Calculated properties

MnP-type FeP (#62), +1% biaxial strain in the (001) plane
functional: DFT (PBEsol)
remark: not the ground state
net magnetic moment: 0.2 μB per atom